BaPt₂GeBi (P2₁/m) was studied in GGA-PBEsol, where its bulk modulus equals 94 GPa.
Within PET-MAD-S 1.6 (machine-learned potential), the (001) surface of Mg₂La₃In₄ (C2/m) (film thickness 17.2 Å) is found to have a surface energy of 0.77 J m-2.
The (010) surface of V₅Co (Cmmm) (film thickness 18.3 Å) was studied in GGA-PBEsol, where its near-Fermi-level density of states (DOS, window half-width ≈ 0.2 eV) equals 1.207 states/eV per atom.
Within PET-OMat-S (machine-learned potential), Ni incorporated on the Au sublattice in Pd₂AuIn (P4/mmm) (substituted fraction x = 1/8) is found to have an energy of substitution of 0.60 eV.
Mg incorporated on the Ca sublattice (next to 8 Au, 4 Bi and 2 Ca) in Ca₂Au₃Bi (P6/mmm) (25% Mg doping) was studied in r²SCAN, where its c-axis length equals 3.514 angstrom.
Within HSE, In₄B₄P₂Sb₅As (Fmm2) (remark: doubtful: it includes the strain energy of another functional's geometry) is found to have a heat of formation of 0.19 eV/atom.
Within LDA, a sheet of PbCdSn2S4 (Pm) (1 layer) (remark: doubtful) is found to have a conduction band minimum below the vacuum level of 3.40 eV.
Within LDA, a sheet of Hf2SnS6 (P-31m) (1 layer) (remark: doubtful: it includes the strain energy of another functional's geometry) is found to have a heat of formation of -1.20 eV/atom.